First-principles data

AlCl3, 2D sheet, isotropic in-plane strain of +2% by PBE0@PBE → conduction band minimum below the vacuum level 1.6 eV
ordered TiCl1.5Br1.5, 2D sheet, isotropic in-plane strain of +0.5% by PBE+rVV10L (remark: doubtful) → conduction band minimum below the vacuum level 5.0 eV